DFT results

| formula | symmetry | case | theory | remark | result |
|---|---|---|---|---|---|
| adsorbed CH$_3$ on the Al-terminated γ-phase TiAl(110) slab with a preadsorbed Cl coverage of 8.8 nm⁻² | - | 1.37 nm² cell | optB88-vdW//rev-vdW-DF2 | the same calculation in rev-vdW-DF2 missed its lab check on clean surfaces; the surface itself rearranges; the layer has a lower arrangement that the search missed; the search may have missed a lower arrangement of the layer; may include a further rebuilding of the surface; the layer is metastable | binding energy to the surface (negative if bound) -2.48 eV |
| bare θ-TaN(0001), Ta termination | - | ordered monolayer of the carboxylic acid C9H18O2 (R-COOH → RCOO* + ½ H2, R = octyl), 3.84 molecules per nm², 2 per cell | optB88-vdW on rev-vdW-DF2 geometries | not checked against measurements; noisy by about 0.05 eV | WF of the uncoated surface 5.26 eV |
| ordered Hf$_{0.5}$Zr$_{0.5}$O$_2$ | Pc, #7 | interstitial N atom, net spin 1 μB at charge 0 and 0 μB at charge -1 | DD-r2SCAN | - | mass-weighted displacement ΔQ between charge states 0 and -1 5.30 amu^½ Å; maximum atomic displacement between charge states 0 and -1 0.66 angstrom |
| amorphous InGaZnO_x (In/Ga/Zn molar ratio 1/1/4) | - | Zn atom (bonded to 5 O; 2.59 Å from the defect) at interstitial H (charge -1; as a hydroxyl; nearest metals Zn at 2.3 Å, Zn at 2.5 Å, Zn at 2.5 Å, Zn at 2.6 Å and Zn at 2.9 Å) | HSE06 on r2SCAN geometries | such values missed their lab check; a learned potential made the glass; metals trap two of the electrons, and in HSE06 such forms are almost never as stable as charge +1; includes a lasting rearrangement of the glass | electric quadrupole interaction constant C_Q(⁶⁷Zn) 14.9 MHz |
| reaction Rh(MeCp)(chd)* → Rh(cyclo[C(CH2)CHCHCHCH])(chd)* + H* on Rh(100) | - | chd: 1,3-cyclohexadiene | harmonic transition-state theory on optB88-vdW//rev-vdW-DF2 | the same calculation in rev-vdW-DF2 missed its lab check on barriers; an adsorbed state has a lower form, perhaps behind a barrier | log10 of the forward rate constant in s⁻¹ at 200 °C 9.2; log10 of the forward rate constant in s⁻¹ at 300 °C 9.8; log10 of the forward rate constant in s⁻¹ at 400 °C 10.3 |
| Co(CO)$_3$(NO)* ⟶ Co(CO)$_2$(NO)* + CO* on Al/Co-terminated CoAl(110) with a CH$_3$CH(CH$_2$)CH$_3$ areal density of 2.2 per nm² | - | 0.91 nm² cell | harmonic transition-state theory on r2SCAN+rVV10//rev-vdW-DF2 | the same calculation in rev-vdW-DF2 missed its lab check on clean surfaces' barriers; an adsorbed state may be short-lived; it may split as it lands; the saddle is mainly another motion than the bond's breaking; the slab's lower magnetic state isn't used; may be too fast, as any rise to the separated fragments isn't counted | log10 of the forward rate constant in s⁻¹ at 200 °C 12.4; log10 of the forward rate constant in s⁻¹ at 300 °C 12.5; log10 of the forward rate constant in s⁻¹ at 400 °C 12.5 |
| a free-standing (001) film of 6 cation layers cut from polar orthorhombic (Pca21) ZrO2 | - | polar axis c, 1×2 cell, with 2 × (OH⁻ added on the positive face and H⁺ added on the negative face), doped with 2 Y for Zr and 1 O vacancy per 53 Å² cell, dopants in the middle layers | r2SCAN+rVV10 | not checked against measurements; the doped film is only metastable | average effective coordination number of Y 5.8; mean Y bond distance 2.248 angstrom; average q$_{Bader}$(Y) 2.23 e; shortest Y–Y distance 3.44 angstrom; closest Y-to-O-vacancy distance 1.96 angstrom; average bond vector change in regions remote from the dopants 0.14 angstrom |
| amorphous In-Ga-Zn oxide (In:Ga:Zn = 4:1:1) | - | In atom (bonded to 6 O; 2.80 Å from the defect) at interstitial H (charge +1; as a hydroxyl; nearest metals In at 2.7 Å, Zn at 2.7 Å, Zn at 2.8 Å, In at 2.8 Å and In at 2.9 Å) | LAK on r2SCAN geometries | such values missed their lab check, which had only other elements; a learned potential made the glass | ¹¹⁵In quadrupole coupling C_Q (eQV_zz/h) 167 MHz |
| hydroxylated α-cristobalite SiO$_2$(101) (single silanols, 4.9 OH/nm²) | - | band of the bend of CH bonded to two C and Ir (mixed with the twist of CH2 bonded to two C; the 3rd highest in wavenumber of 8 such; one mode per cell) at the reacting site after the step O-H* + Ir(EtCp)(cod) → O-Ir(cod)* + EtCpH (cod = 1,5-cyclooctadiene), 1.6 nm² cell | r2SCAN+rVV10 | the product may have lower forms | relative contribution of the named vibration to the band 41 % |
| a bilayer of α-In2Se3-type In2S3 (fourfold side up) on α-In2Se3-type In2S3 (fourfold side down) midway between AbBcA BaCcB and AbBcA CbAaC stacking | - | at +2% biaxial strain, sites lettered from the bottom, anions in capitals | DFT (LDA) | not checked against measurements | energy referenced to the AbBcA BaCcB stacking order 27.35 meV per unit cell; interlayer spacing d (between the facing atomic planes) 2.879 angstrom |
| Ti$_2$AlC (titanium aluminum carbide) | P6$_3$/mmc, #194 | Ga diffusion by exchange with a vacancy, on Al's site, paired with a vacancy of Al | PBEsol on r2SCAN geometries | not checked against measurements; activation energies built on it missed their lab check | E$_m$ in the (001) plane 0.87 eV; energy of the highest solute–vacancy exchange transition state above the lowest-energy solute–vacancy pair 0.69 eV |
| gas-phase oxidative-addition pathway from CoH(PF$_3$)$_3$ + H$_2$ to CoH$_3$(PF$_3$)$_3$ | - | - | ωB97X-D3(BJ) | - | Hirshfeld atomic charge on cobalt in reactant 1 -0.18 e; second-reactant H-H bond length for the bond that reacts 0.76 angstrom; H-H Mayer bond order (reacting bond, second reactant) 1.00 |
| titanium(III) nitride (TiN) | Fm$\bar{3}$m, #225 | brittle cleavage along a (100) sheet of V solutes occupying Ti lattice sites, 2.79 V per nm² or 1 per 4 primitive cells of the plane, neutral cell, cut between atomic planes 2.12 Å apart, with Ti and N outermost on both sides | RPBE on rescaled r2SCAN geometries | not checked against measurements | rigid ΔW$_{sep}$ per V atom (doped minus pure crystal) 0.11 eV; critical stress σ$_c$ for rigid cleavage, estimated at the r²SCAN peak-stress opening 27.6 GPa; relative change in peak traction compared with the pure crystal, estimated at the r2SCAN peak opening 2.5 % |
| bare Ir(111) | - | ordered monolayer of the carboxylic acid C5H10O2 (R-COOH → RCOO* + ½ H2, R = butyl), 3.93 molecules per nm², 1 per cell | BEEF-vdW on rev-vdW-DF2 geometries | not checked against measurements; a thicker slab probably binds a little more strongly | per-molecule reaction energy ΔE$_r$ (from the uncoated surface and gaseous reactant, ΔE$_r$ < 0 favorable) -0.70 eV |
| amorphous Ga-Zn-O with Ga:Zn = 1:5 | - | Zn atom (neighbours O at 1.96, 1.96 and 2.05 Å; H at 1.68 Å; nearest metal Zn at 2.61 Å; 1.68 Å from the defect) at an O vacancy holding one H (charge -1; as H on metal; the missing O was bonded to 4 Zn; nearest metals Zn at 1.6 Å, Zn at 1.7 Å, Zn at 1.7 Å, Zn at 2.2 Å and Zn at 3.5 Å) | DFT (r2SCAN) | not checked against measurements; a learned potential made the glass; metals trap two of the electrons, and in HSE06 such forms are almost never as stable as charge +1; without the cell's charged background, about 0.2 eV higher per unit of positive charge; with the core hole its sign may differ | initial-state contribution to the Zn 1s binding energy shift from the average over Zn atoms in the defect-free film 0.68 eV; change in the atom's initial-state Zn 1s binding energy on introducing the defect 0.51 eV |
| hexagonal La2O3 | P-3m1 | F on O's site next to a vacancy of La, charge -3, spin 1/2, on the O site with 4 La at a mean 2.39 Å, about Cs symmetry, nucleus: La with 7 O at 2.37 to 2.80 Å, 3.86 Å from the atom with the most spin | hybrid DFT (HSE06) | - | ∫(ρ↑ − ρ↓) dV over the atom's Voronoi cell 0.076 electrons; net p-electron spin within the atom's projector augmented-wave sphere 0.003 electrons; N$_d$↑ − N$_d$↓ in the atom's PAW sphere 0.033 electrons; atomic f spin population ρ$_f$ (PAW sphere) 0.009 electrons |
| amorphous Ga-Zn-O with Ga:Zn = 5:1 | - | Ga atom (bonded to 4 O; 2.50 Å from the defect) at an O vacancy holding two H (charge 0; as two H on metals; the missing O was bonded to 3 Ga; nearest metals Ga at 1.7 Å, Ga at 1.9 Å, Ga at 2.0 Å, Ga at 3.2 Å and Zn at 3.2 Å) | HSE06 on r2SCAN geometries | such values missed their lab check; a learned potential made the glass; includes a lasting rearrangement of the glass | C_Q(⁷¹Ga) 16.8 MHz |
| amorphous In-Ga-Zn oxide (In:Ga:Zn = 1:2:1) | - | O atom (bonded to 1 In, 1 Ga and 1 Zn; 3.07 Å from the defect) at an O vacancy (charge 0; the missing O was bonded to 2 Ga and 1 Zn; nearest metals Zn at 1.6 Å, Ga at 1.7 Å, Ga at 2.3 Å, Ga at 2.8 Å and Zn at 3.7 Å) | LAK on r2SCAN geometries | such values missed their lab check; a learned potential made the glass | ¹⁷O quadrupole coupling C_Q (eQV_zz/h) 3.38 MHz |
| wolfram (W) | Pm$\bar{3}$n, #223 | Rh interstitial migration | optB86b-vdW on r2SCAN geometries | not checked against measurements; activation energies built on it missed their lab check | migration barrier in all three dimensions 0.42 eV |
| 4H-carborundum | - | Ru-for-Si substitution, 4H polytype, charge -1, spin 1/2, on the hexagonal site of Si, about Cs symmetry, nucleus: C with 4 Si at 1.88 to 1.90 Å, 4.77 Å from the atom with the most spin | PBEsol on HSE06 geometries | - | isotropic ¹³C hyperfine coupling constant 12.9 MHz; anisotropic ¹³C HFC A$_{aniso}$ (A∥ = A$_{iso}$ + 2A_aniso) 1.07 MHz; ∫(ρ↑ − ρ↓) dV over the atom's Voronoi cell 0.012 electrons |
| freestanding (001)-oriented Hf$_{0.5}$Zr$_{0.5}$O$_2$ thin film 6 cation layers thick, cut from the ferroelectric orthorhombic Pca2_1 phase | - | polar axis c, Hf and Zr in alternate planes, 1×2 cell, with 2 × (OH⁻ added on the positive face and H⁺ added on the negative face), doped with 1 Zn for Hf and 1 O vacancy per 53 Å² cell, dopants in the outermost cation layer at the polarization's negative face | one-shot HSE06 on r2SCAN+rVV10 orbitals and geometries | not checked against measurements; includes a lasting rearrangement of the host; sensitive to the arrangement of H; the k-mesh can miss a band edge | IE (positive polar face) 7.48 eV; IP on the negative side of the polarization 7.41 eV; E$_{ea}$ (positively polarised face) 2.20 eV; χ (P⁻ surface) 2.13 eV; calculated E$_g$ (counting any surface states) 5.28 eV |
| pentatitanium trisilicide (Ti$_5$Si$_3$) | P6$_3$/mcm, #193 | F interstitial migration, in the slowest direction, within the (001) plane | r2SCAN + harmonic transition-state theory | not checked against measurements | log₁₀[D(100 °C)/(m² s⁻¹)] -65.8; log₁₀[D(400 °C)/(m² s⁻¹)] -39.0; log₁₀[D(800 °C)/(m² s⁻¹)] -26.6; diffusion activation energy Q (from the slope of the Arrhenius plot at 400 °C) 4.45 eV; common logarithm of the diffusion frequency factor D₀ in m²/s at 400 °C -5.7 |
| V_O with added Cl near the a-Al$_2$O$_3$/a-SiO$_2$ interface | - | 0.6 Å into the amorphous Al2O3 from interface 1 | DFT (r2SCAN) | one site in one model; includes a wider rearrangement of the stack; its depth differs with its charge; not checked against measurements | binding energy of Cl relative to a free Cl atom (positive if bound), charge state 0 before and after binding 1.80 eV; binding energy of Cl relative to a free Cl atom (positive if bound), Fermi level at the CBM of amorphous Al$_2$O$_3$ 3.72 eV |
| V_Ga close to the coherent Al$_{0.25}$Ga$_{0.75}$N/GaN(0001) heterointerface, Al$_{0.25}$Ga$_{0.75}$N strained to GaN | - | 3.5 Å into the Al0.25Ga0.75N from interface 2, the N face, (000-1), of GaN against Al0.25Ga0.75N, at a site bonded to 4 N | DFT (r2SCAN) | one site in one model; one charge is only metastable; the defect moves or rebonds away from this site; includes a wider rearrangement of the stack; the same calculation in HSE06 missed its lab check | (+4/+3) charge transition level above the VBM of GaN -0.50 eV; (+3/0) charge transition level above the VBM of GaN -0.05 eV |
| V_O near the SiO$_2$/4H-SiC interface, polar (0001) and (000-1) faces | - | 2.6 Å into the amorphous SiO2 from interface 2, the C face, (000-1), of 4H-SiC against SiO2, total charge 0, reaction: Si-Si + H2O → Si-OH + H-Si | r2SCAN+rVV10 | one path at one site in one model; the top is that of the reactants' approach, before the bond breaks; the bond breaks after this top; not checked against measurements | activation energy for the reverse reaction, E$_a$,r 2.81 eV |
| Ga vacancy near the interface of SiO$_2$ on the polar faces of GaN | - | 1.2 Å into the GaN from interface 2, the N face, (000-1), of GaN against SiO2, at a site bonded to 4 N | hybrid DFT (HSE06) | one site in one model | spin-only total magnetic moment of the supercell, charge state +1 0.00 Bohr magnetons; nearest N–N spacing across the vacancy for q = +1 1.10 angstrom |
| intermetallic Ni$_2$Al$_3$ | P$\bar{3}$m1, #164 | one Cl atom captured by the Ni monovacancy, Cl next to 4 Al | DFT (r2SCAN) | not checked against measurements; the lowest interstitial has a host atom off its site, which may take a high barrier to reach; in the undisturbed crystal it would dissolve less, bind to vacancies much more strongly and perhaps move faster | binding energy of interstitial chlorine to the vacancy excluding ZPE (positive for attraction) 1.50 eV; E$_b$ of interstitial Cl to the vacancy (with ZPE, E$_b$ > 0 for attraction) 1.50 eV |
| barium-doped Hf$_{0.75}$Zr$_{0.25}$O$_2$ in the polar Pca2_1 phase, Ba on 3.12% of cation sites with compensating V_O on 1.56% of O sites | - | stress-free, one quasi-random Hf23Zr8BaO63 cell, lowest unconstrained path found for polarization reversal in 32 formula units | r2SCAN+rVV10 | not checked against measurements; may be too low | ferroelectric switching barrier 51.4 meV per formula unit |
| a-Ti$_{72}$Al$_{18}$O$_{10}$ | - | melt-quenched | DFT (PBEsol) | a learned potential made the glass | mass per unit volume 4.41 g cm⁻³ |
| wurtzite aluminium nitride | P6$_3$mc, #186 | defect pair of a Si-for-Al substitution and an Y-for-Al substitution, charge 0, spin 1/2, about C1 symmetry, nucleus: Al with 4 N at 1.88 to 1.90 Å, 5.28 Å from the atom with the most spin | DD-PBE0 on HSE06 geometries | the isotropic part lacks core polarization | ²⁷Al Fermi contact coupling A$_{iso}$ 26.1 MHz; ²⁷Al anisotropic hyperfine constant b (A∥ = a + 2b) 1.02 MHz |
| H-phase MoTe$_2$ monolayer supported on a polar α-In$_2$Se$_3$-like Ga$_2$Te$_3$ monolayer | - | 2×2 on √3×√3 cells, rotated by 30°, the polar layer strained to fit, as the polar layer's dipole switches from away from H-MoTe2 to toward it | rev-vdW-DF2 | not checked against measurements; rough, as the gap is nearly or fully closed; sensitive to the choice of valence shells | change in areal energy density 1.60 meV Å⁻² |
| elemental ruthenium (Ru) | P6$_3$/mmc, #194 | Ti-S complex formed by replacing two Ru atoms with one Ti and one S, 96-site supercell, 2.60 Å apart, on lattice sites 2.71 Å apart, sharing 2 host neighbours | DFT (r2SCAN) | - | change in relaxation volume upon pair formation 0.1 Å³; maximum displacement d$_{max}$ of the host atoms 0.10 angstrom; Bader charge on Ti 1.42 e; shortest titanium-ruthenium distance 2.65 angstrom; displacement of Ti from the ideal lattice site 0.07 angstrom; Bader charge on S -0.62 e |